DFT results

When the zirconium telluride Zr5Te (space group No. 12) is calculated with r2SCAN, the elastic stiffness C44 is 43.0 GPa, the elastic stiffness C55 is 38.0 GPa, the elastic stiffness C66 is 53.4 GPa, the elastic stiffness C15 is -17.8 GPa, the elastic stiffness C25 is 13.2 GPa and the elastic stiffness C35 is 7.8 GPa. We ran r2SCAN on Hf6CrBi2 (space group P-62m) and found that its elastic stiffness C11 is 178 GPa, its elastic stiffness C12 is 97.4 GPa, its elastic stiffness C13 is 74.5 GPa, its elastic stiffness C33 is 131 GPa and its elastic stiffness C44 is 75.1 GPa. When C4H13Cl2N5O2 (space group No. 15) is calculated with r2SCAN+rVV10, the elastic stiffness C46 is 3.9 GPa. When the iron cobalt boride Fe2CoB2 (space group No. 71) is calculated with r2SCAN, the elastic stiffness C44 is 84.7 GPa, the elastic stiffness C55 is 164 GPa and the elastic stiffness C66 is 184 GPa.